Computed values

At the r2SCAN + SOC level, LaFe3Al9 in C2/m shows a spin magnetization of 0.29 T.

At the r²SCAN level, CrNi4Pt7 in P-1 shows an unscreened plasma frequency of 3.85 eV, an rms band velocity at the Fermi level of 2.85 ×10⁵ m/s, a ρ·λ of 11.2 ×10⁻¹⁶ Ω m², a smallest principal plasma frequency of 3.45 eV, a maximum plasma frequency of 4.35 eV and a product of bulk resistivity and mean free path (ρ_0λ) along the optimal axis of 9.26 ×10⁻¹⁶ Ω m².